First-principles data

optB88-vdW//rev-vdW-DF2 run on dissociation of adsorbed MoO2I2 into adsorbed MoOI2 and O on Al-precovered Mo(110) (14.3 Al atoms per nm²), 1.12 nm² cell (remark: the same calculation in rev-vdW-DF2 missed its lab check on clean surfaces' barriers) finished: energy of the transition state relative to the gas-phase reactant = -3.76 eV, energy of the transition state less that on the clean surface, both relative to the gas = 1.98 eV